Simulation summary

Formula & Symmetry & Theory & Reflectance at 450 nm [%] & Reflectance at 550 nm [%] & Reflectance at 633 nm [%] & Reflectance at 650 nm [%] \\
\hline
BaCa2Ag4 & Immm & r2SCAN & 64 & 66 & 67 & 68 \\
CoNiGa2 & P4/mmm & r2SCAN & 43 & 44 & 46 & 47 \\
hexagonal Ga$_3$Cu$_2$Y & P6/mmm, no. 191 & r2SCAN & 57 & 63 & 66 & 65 \\
tetragonal Bi$_2$Pd$_2$ZrMg & I$\bar{4}$2d, no. 122 & r2SCAN & 49 & 49 & 49 & 49 \\
rhombohedral AlPt$_4$Mg$_2$La & R$\bar{3}$m, no. 166 & r2SCAN & 53 & 66 & 69 & 70 \\
Pd4Pt3 & C2/m & r2SCAN & 68 & 74 & 76 & 76 \\
BaSrIr2 & Amm2 & r2SCAN & 40 & 40 & 39 & 38 \\
tetragonal GaZr$_2$Sc & P4/mmm, no. 123 & r2SCAN & 53 & 60 & 67 & 66 \\